*CH₂OH → *HCHO + *H over Mo(321) by rev-vdW-DF2 (remark: not checked against measurements) → reaction energy relative to isolated adsorbed species, without coadsorbate interactions -1.25 eV
Y:Hf₀.₅Zr₀.₅O₂ in the antipolar Pbca phase, 6.25 cation% Y, with compensating V_O on 1.56% of O sites, lattice-matched to the polar phase's (001) plane under +2% biaxial strain, own minimum-energy orientation, cation disorder from a single Hf₁₅Zr₁₅Y₂O₆₃ SQS by r2SCAN+rVV10 → cell volume normalized per cation site 34.27 Å3, mean biaxial stress (tension positive) 6.7 GPa
reaction Ru(acac)3* + H* → Ru(acac)2* + Hacac* on Ru(0001) precovered with 7.5 H per nm², 1.59 nm² cell, Hacac: acetylacetone (enol), acac: acetylacetonate by harmonic transition-state theory on optB88-vdW//rev-vdW-DF2 (remark: the same calculation in rev-vdW-DF2 missed its lab check on clean surfaces' barriers; the barrier may be too low, as DFT didn't follow the whole path; DFT didn't follow the whole path; may be too fast, as any rise to the separated fragments isn't counted) → log10 of the forward rate constant in site⁻¹ s⁻¹ at 200 °C and unit coverages -0.9, log10 of the forward rate constant in site⁻¹ s⁻¹ at 300 °C and unit coverages 1.6, log10 of the forward rate constant in site⁻¹ s⁻¹ at 400 °C and unit coverages 3.3
interstitial O in amorphous In-Ga-Zn oxide (In:Ga:Zn = 3:1:1), at a site where it rests at charge 0 as a peroxide ion, with O bonded to Ga at 1.95 Å, Zn at 2.14 Å, In at 2.30 Å, and O bonded to Zn at 2.09 Å, In at 2.26 Å, In at 2.43 Å by HSE06 (remark: a learned potential made the glass; not checked against measurements, and a related check on crystals missed; a single hole may be bound too weakly; one site in one model; includes a lasting rearrangement of the glass) → effective correlation energy U -0.79 eV